We ran rev-vdW-DF2//r2SCAN+rVV10 on bis(ethylcyclopentadienyl)ruthenium adsorbed on a full inhibitor layer of (dimethylamino)trimethylsilane (bound by SiMe3(NMe2) + H* → SiC3H9* + C2H7N; 2.8 per nm²) on amorphous SiO2 with 4.1 OH per nm² (1.45 nm² cell) (remark: not checked against measurements; one patch of a glass that a learned potential made; the slab has a lower form) and found that its molecular adsorption energy (negative if bound) is -0.56 eV. We ran ωB97M-V//r2SCAN+rVV10 on tetrakis(ethylmethylamido)hafnium adsorbed on a full inhibitor layer of acetylacetone (enol) (bound by Hacac + NH2* → C5H7O2* + NH3; 3.4 per nm²), less one molecule per cell, on amorphous Si3N4, surface groups: 4.3 NH2/nm² + 4.3 NH/nm² (simulation cell cross-section 1.16 nm²) (remark: not checked against measurements; crowded by its periodic images; one patch of a glass that a learned potential made; the slab has a lower form) and found that its molecular adsorption energy (negative if bound) is -1.22 eV.